Calculated properties

GGA-PBEsol gives tetragonal Ag4 Ga3 Sr2 Zn1 (P-4m2) a heat of formation of -0.3 eV per atom.